ordered BaS$_{0.25}$Se$_{0.75}$ (11-20) surface [R-3m], 6.9 Å film by SOGGA -> EA 2.39 eV
Ba$_2$MgZnGe$_2$ [C2/m] by r²SCAN -> average distance between Zn and its 3 nearest neighbours 2.604 Å, average distance between Mg and its 3 nearest neighbours 2.687 Å
Cu2AgZn4 [C2/m] by GGA-PBEsol -> volume 13.6 Å³/atom
Zn2GeTe4 [I-42m], (101) surface, 10.6 Å film by HSEsol -> theoretical min. direct gap 1.808 eV